C2H7NS (space group Cc), 3 GPa; rVV10; directional harmonic mean hole mass ⟨1/mh*⟩⁻¹: 1.242 m0
In2 S3 (space group R-3c), sheared by +5.4% between the [11-20] and [1-100] axes; BEEF-vdW; directional harmonic mean hole mass ⟨1/mh*⟩⁻¹: 0.682 m0
Mg3 S2 Te1 (space group P6_3mc); PBEsol; directional harmonic mean hole mass ⟨1/mh*⟩⁻¹: 0.482 m0; G_Hill: 14.52 GPa; Young's modulus E in the Hill approximation: 39.56 GPa; stiffness matrix element C11: 71.13 GPa; stiffness matrix element C12: 40.15 GPa
BaCaAg2Te2F2 (space group P4mm); PBEsol; directional harmonic mean hole mass ⟨1/mh*⟩⁻¹: 0.410 m0
Au2HgSiS3Se (space group Cm); r2SCAN; directional harmonic mean hole mass ⟨1/mh*⟩⁻¹: 0.455 m0; median optical transition energy E_med: 4.778 eV
GaAl7P2As6 (space group Pm), -1% biaxial strain in the (100) plane; TASK; directional harmonic mean hole mass ⟨1/mh*⟩⁻¹: 0.326 m0
Ba2 H2 Se1 (space group I4/mmm), -1.6% [100] uniaxial strain; r2SCAN (remark: doubtful: two programs disagree under PBEsol); directional harmonic mean hole mass ⟨1/mh*⟩⁻¹: 2.069 m0
Ca2SnI6 (space group R-3m); r2SCAN+rVV10 (remark: doubtful); directional harmonic mean hole mass ⟨1/mh*⟩⁻¹: 1.828 m0
La1 Lu1 O3 (space group P3m1), under uniaxial strain of +1.5% in the [11-20] direction, other dimensions fixed; AM05; directional harmonic mean hole mass ⟨1/mh*⟩⁻¹: 1.105 m0
β-NaFeO2-type ZnGeN2; GLLB-SC; directional harmonic mean hole mass ⟨1/mh*⟩⁻¹: 0.491 m0
Cd2InSbO6 (space group R3), +1.5% uniaxial strain along [0001]; r2SCAN; directional harmonic mean hole mass ⟨1/mh*⟩⁻¹: 2.235 m0; energy relative to the unstrained structure: 1.105 meV/atom; uniaxial normal stress (compression negative): 2.128 GPa
C4H5BrClN3 (space group P-1), +4.5% biaxial strain in the (001) plane; r2SCAN+D3(BJ) (remark: doubtful); directional harmonic mean hole mass ⟨1/mh*⟩⁻¹: 2.354 m0
SiN2 (space group Pa-3), +2.4% uniaxial strain along [001], other dimensions held; HSE06 (remark: doubtful); directional harmonic mean hole mass ⟨1/mh*⟩⁻¹: 0.661 m0
Na2ZnSiS4 (space group I-4), at 2 GPa; r2SCAN; directional harmonic mean hole mass ⟨1/mh*⟩⁻¹: 0.728 m0; stiffness matrix element C11: 96.38 GPa; stiffness matrix element C12: 37.45 GPa; stiffness matrix element C13: 41.03 GPa; stiffness matrix element C33: 38.42 GPa
C6H6N2O2Se (space group P-1); rVV10; directional harmonic mean hole mass ⟨1/mh*⟩⁻¹: 2.732 m0; G_Hill: 7.76 GPa; Young's modulus E in the Hill approximation: 19.90 GPa; Poisson's ratio (Hill): 0.283
Al1 Mg2 Na1 S3 Se1 (space group Cm); GLLB-SC (remark: doubtful); directional harmonic mean hole mass ⟨1/mh*⟩⁻¹: 2.019 m0
C1 Cl4 (space group Fdd2); rev-vdW-DF2; directional harmonic mean hole mass ⟨1/mh*⟩⁻¹: 3.907 m0
alpha-CF4 (space group C2/c), 1.5 GPa; rVV10 (remark: doubtful); directional harmonic mean hole mass ⟨1/mh*⟩⁻¹: 6.415 m0
Sr3Ga3Ge2TaO14 (space group P321), +3% biaxial strain in the (0001) plane, other dimensions held; HSE06 (remark: doubtful); directional harmonic mean hole mass ⟨1/mh*⟩⁻¹: 3.182 m0
C2H8CaN2O4Te2 (space group P2_1/c), 8 GPa; rVV10; directional harmonic mean hole mass ⟨1/mh*⟩⁻¹: 1.413 m0
Li1 Mo1 O4 Rb1 (space group P6_3); PBEsol (remark: doubtful); directional harmonic mean hole mass ⟨1/mh*⟩⁻¹: 5.231 m0
Cd1 La1 P1 S1 (space group R-3m), sheared by +3.6% between the [0001] and [1-100] axes; r2SCAN; directional harmonic mean hole mass ⟨1/mh*⟩⁻¹: 0.810 m0; energy relative to the unstrained structure: 3.188 meV/atom; shear stress component: 1.137 GPa
C4 Cl6 Ge2 O4 Ru1 (space group P2_1/c); rVV10 (remark: doubtful); directional harmonic mean hole mass ⟨1/mh*⟩⁻¹: 4.144 m0
orthorhombic BeSiN2 (space group Pna2_1), -1.5% (010) biaxial strain; PBEsol; directional harmonic mean hole mass ⟨1/mh*⟩⁻¹: 0.757 m0; energy relative to the unstrained structure: 6.608 meV/atom; mean in-plane stress σ∥ (positive = tensile): -8.373 GPa